Simulation summary

[RPBE//rev-vdW-DF2] MoF6 adsorbed on Mo(110) with an B precoverage of 23.2 nm⁻², surface cell area 1.12 nm² (remark: the same calculation in rev-vdW-DF2 missed its lab check on clean surfaces): adsorption energy, with more negative values meaning stronger binding = -0.22 eV, E_ads − E_ads(clean surface), positive if weaker = 1.24 eV